elementary step CH3CH(CH3)NC(CH3)O* + O* → CH3C(CH3)NC(CH3)O* + OH* on Cu(111) by r²SCAN+rVV10//rev-vdW-DF2 (remark: not checked against measurements) -> ΔE of reaction with adsorbates at infinite separation 0.26 eV
reaction Ta((CH3)3CN)(N(CH3)2)3* + H* → Ta((CH3)3CN)(N(CH3)2)2* + HN(CH3)2* on N-terminated ε-TaN(10-11) by RPBE//rev-vdW-DF2 (remark: this method puts whole depositions too far uphill) -> ΔE of reaction with adsorbates at infinite separation -1.11 eV
a-SiO2 (4.1 OH/nm²), reaction O-H* + Mo(cht)(CO)3 → O-Mo(CO)3(cht·H)* (Mo(cht)(CO)3 = tricarbonyl(cycloheptatriene)molybdenum) at a full inhibitor layer of trimethoxy(propyl)silane (bound by Si(nPr)(OMe)3 + H* → SiC5H13O2* + CH4O; 2.8 per nm²), less one molecule per cell,, 1.45 nm² cell by r²SCAN+rVV10 (remark: not checked against measurements; one patch of a glass that a learned potential made; the slab has a lower form) -> energy of the adsorbed products relative to the separated reactants -0.42 eV
splitting of chemisorbed SiCl2F2 into adsorbed SiCl2F and a fluorine adatom on Si-terminated CoSi2(111) by optB88-vdW//rev-vdW-DF2 (remark: not checked against measurements) -> ΔE of reaction with adsorbates at infinite separation -0.43 eV
the reaction Ru(cymene)* → Ru(cyclo[C(C(CH3)2)CHCHC(CH3)CHCH])* + H* on Ru(0001), cymene: p-cymene by r²SCAN+rVV10//rev-vdW-DF2 (remark: this method puts whole depositions too far uphill) -> ΔE of reaction with adsorbates at infinite separation -0.67 eV
C2H5* dissociation to CH3CH* + H* on Si-terminated PtSi(011) (cell axes ordered b < a < c) by rev-vdW-DF2 (remark: not checked against measurements) -> ΔE of reaction with adsorbates at infinite separation 0.79 eV
Ta2O5 (amorphous), reaction Ta-O + H2 → Ta-H + H-O of one molecule with one Ta-O bond, at one 2.05 Å bond picked as typical, with the attacked Ta bonded to 6 O, and the leaving O to 3 Ta at angles of 108° and 124° to the bond by rev-vdW-DF2 on r²SCAN+rVV10 geometries (remark: the same calculation in r2SCAN+rVV10 missed its lab check on reaction energies; a learned potential made the glass; the search is unsure in glasses with a metal; reducing the cations instead may be far more favourable; the attacked bond doesn't fully break) -> ΔE_rxn (vs. free molecule + empty glass, negative = favourable) 1.34 eV
amorphous MoO3 with 4.1 OH per nm² (a model of molybdenum's native oxide), reaction O-H* + Hf(NO3)4 → O-Hf(NO3)3* + HNO3, 1.46 nm² cell by rev-vdW-DF2//r²SCAN+rVV10 (remark: not checked against measurements; one patch of a glass that a learned potential made) -> energy of the adsorbed products relative to the separated reactants -0.56 eV
*RuF5 + *AlH3 → *AlH3F + *RuF4 on Al-terminated RuAl(100) by optB88-vdW//rev-vdW-DF2 (remark: this method puts whole depositions too far uphill) -> ΔE of reaction with adsorbates at infinite separation -2.39 eV
a-HfO2 (6.7 OH/nm²), reaction O-H* + Ru(EtCp)2 → O-Ru(EtCp)* + EtCpH (Ru(EtCp)2 = bis(ethylcyclopentadienyl)ruthenium) at a full inhibitor layer of acetylacetone (enol) (bound by Hacac + OH* → C5H7O2* + H2O; 3.3 per nm²), less one molecule per cell,, 1.19 nm² cell by r²SCAN+rVV10 (remark: not checked against measurements; one patch of a glass that a learned potential made; the separated products may be too high) -> reaction energy between isolated reactants and isolated products 1.21 eV
CH3C(O)NC* → CH2C(O)NC* + H* on Ni(111) by RPBE//rev-vdW-DF2 (remark: not checked against measurements) -> ΔE of reaction with adsorbates at infinite separation 1.25 eV
the reaction CH2CH* + O* → C2H2* + OH* on Ir(211) by r²SCAN+rVV10//rev-vdW-DF2 (remark: not checked against measurements) -> ΔE of reaction with adsorbates at infinite separation -0.27 eV
clean tungsten (110) surface, reaction Mo(PhEt)2 → C16H19Mo* + H* (by C-H scission; Mo(PhEt)2 = bis(ethylbenzene)molybdenum) at a full inhibitor layer of trimethoxy(propyl)silane (bound by Si(nPr)(OMe)3 → SiC5H13O2* + CH2O* + ½ H2; 2.0 per nm²), less one molecule per cell,, 1.48 nm² cell by r²SCAN+rVV10 (remark: not checked against measurements; the reference layer relaxed to a lower form) -> energy of the adsorbed products relative to the separated reactants -2.40 eV
reaction Mo(N(CH3)2)* + H* → Mo* + HN(CH3)2* on Si-terminated hexagonal MoSi2(10-11) by optB88-vdW//rev-vdW-DF2 (remark: this method puts whole depositions too far uphill) -> ΔE of reaction with adsorbates at infinite separation 0.68 eV
CHCHCHCHCO* → CCHCHCHCO* + H* on Co(0001) by optB88-vdW//rev-vdW-DF2 (remark: not checked against measurements) -> ΔE of reaction with adsorbates at infinite separation -0.11 eV
(CH3)3CN* → CH3C(CH2)(CH3)N* + H* on Mo(321) by r²SCAN+rVV10//rev-vdW-DF2 (remark: not checked against measurements) -> ΔE of reaction with adsorbates at infinite separation -0.79 eV
amidinate ligand loss Al(Me-amd)(C2H5)2* → Al(C2H5)2* + Me-amd* on mixed Al/Co-terminated CoAl(110), Me-amd: N,N'-dimethylacetamidinate by r²SCAN+rVV10//rev-vdW-DF2 (remark: this method puts whole depositions too far uphill; the slab's lower magnetic state isn't used) -> ΔE of reaction with adsorbates at infinite separation -0.37 eV
the reaction AlH2(N(CH3)3)* → AlH2* + N(CH3)3* on Al-terminated θ-CuAl2(001) by RPBE//rev-vdW-DF2 (remark: this method puts whole depositions too far uphill) -> ΔE of reaction with adsorbates at infinite separation 0.23 eV
amorphous TiO2 with 4.1 OH per nm², reaction O-[C3H9Si]* + MoCl5 → O-MoCl4* + [C3H9Si]Cl at a full inhibitor layer of (dimethylamino)trimethylsilane (bound by SiMe3(NMe2) + H* → SiC3H9* + C2H7N; 3.4 per nm²), 1.46 nm² cell by HSE06-D3(BJ)//r²SCAN+rVV10 (remark: not checked against measurements; a surface atom is drawn up, over an unknown barrier; one patch of a glass that a learned potential made; other bonds change too) -> energy of the adsorbed products relative to the separated reactants -0.50 eV, reaction energy between isolated reactants and isolated products -0.59 eV
the reaction cyclo[CH(Si)CHCHCHCH]* → (Cp)* + Si* on Co/Si-terminated CoSi(100) by RPBE//rev-vdW-DF2 (remark: not checked against measurements) -> ΔE of reaction with adsorbates at infinite separation -0.14 eV
Si2* -> 2 Si* on Al-terminated Al3Ta(110) by optB88-vdW//rev-vdW-DF2 (remark: not checked against measurements) -> ΔE of reaction with adsorbates at infinite separation 0.72 eV
a-Si3N4 slab terminated by NH2 (4.3 nm⁻²) and NH (4.3 nm⁻²), reaction NH2* + tBuCOOH → O2CtBu* + NH3 (tBuCOOH = pivalic acid), 1.16 nm² cell by rev-vdW-DF2//r²SCAN+rVV10 (remark: not checked against measurements; its edge-sharing tetrahedra may be unusually reactive; one patch of a glass that a learned potential made; the slab has a lower form) -> energy of the adsorbed products relative to the separated reactants -0.93 eV, reaction energy between isolated reactants and isolated products -0.59 eV, net reaction energy with reactants and products at infinite separation and the surface annealed -0.72 eV, ΔE_des (gaseous product) 0.35 eV
splitting of chemisorbed SiI2CH3 into adsorbed SiICH3 and an iodine adatom on Si-terminated NbSi2(10-12) by optB88-vdW//rev-vdW-DF2 (remark: not checked against measurements) -> ΔE of reaction with adsorbates at infinite separation -0.43 eV
reaction H2* + F* → HF* + H* on Al/Ir-terminated IrAl(110) by optB88-vdW//rev-vdW-DF2 (remark: not checked against measurements) -> ΔE of reaction with adsorbates at infinite separation -0.01 eV
amorphous La2Si2O7, reaction Si-O + H2O → Si-OH + H-O of one molecule with one Si-O bond, mean over 3 typical bonds by rev-vdW-DF2 on r²SCAN+rVV10 geometries (remark: the same calculation in r2SCAN+rVV10 missed its lab check on reaction energies; a learned potential made the glass; the search is unsure in glasses with a metal; at some sites the attacked bond doesn't fully break) -> ΔE_rxn (vs. free molecule + empty glass, negative = favourable) 0.43 eV
amorphous SiBCN (hydrogen content 8 at.%, cell composition Si28B24N54C8H10), reaction Si-C + HBr → Si-Br + H-C of one molecule with one Si-C bond, at one 1.89 Å bond picked for a low transition state and as typical, with the attacked Si bonded to 2 N and 2 C, and the leaving C to 1 B and 3 Si at angles of 81°, 103° and 115° to the bond by r²SCAN+rVV10 (remark: this method missed its lab check on reaction energies; the glass is a bond-switching model; other bonds change too; this glass's gap and easiest reactions may be those of defects; the molecule splits at another bond first) -> ΔE_rxn (vs. free molecule + empty glass, negative = favourable) -0.06 eV
reaction Ti(N(CH3)2)3(NH3)(Cp)* → Ti(HN(CH3)2)(N(CH3)2)2(NH2)(Cp)* on N/Ti-terminated TiN(100) by rev-vdW-DF2 (remark: this method puts whole depositions too far uphill) -> ΔE of reaction with adsorbates at infinite separation 0.25 eV
*Al(CH3)ClF → *Al(CH3)F + *Cl on the Al/Rh-terminated RhAl(110) facet by optB88-vdW//rev-vdW-DF2 (remark: this method puts whole depositions too far uphill) -> ΔE of reaction with adsorbates at infinite separation 0.00 eV
bare Pt(111), reaction MoCp2H2 → MoH(C5H5)2* + H* (MoCp2H2 = bis(cyclopentadienyl)dihydridomolybdenum), 1.07 nm² cell by r²SCAN+rVV10 (remark: not checked against measurements; its electronic state is in doubt) -> energy of the adsorbed products relative to the separated reactants -2.52 eV
SiF2I2* dissociation to SiF2I* + I* on Si-terminated RhSi(011), a MnP-type structure indexed with b < a < c by r²SCAN+rVV10//rev-vdW-DF2 (remark: not checked against measurements) -> ΔE of reaction with adsorbates at infinite separation -1.64 eV
reaction SiClI* → SiCl* + I* on Si-terminated ZrSi2(021) (axes c < a < b) by r²SCAN+rVV10//rev-vdW-DF2 (remark: not checked against measurements) -> ΔE of reaction with adsorbates at infinite separation -1.10 eV
otherwise clean Si(001)-2×1 in which one Ge atom sits in the nearest like top site that has no bond to the site, reaction SiH2* → SiH* + H* (decomposition of an adsorbed fragment; the group's H moves to a surface Si atom that is two bonds from its site) bridging the two atoms of one dimer (Si and Si), 2.36 nm² cell by RPBE//r²SCAN+rVV10 (remark: not checked against measurements; the path was followed in a higher electronic state) -> reaction energy 0.21 eV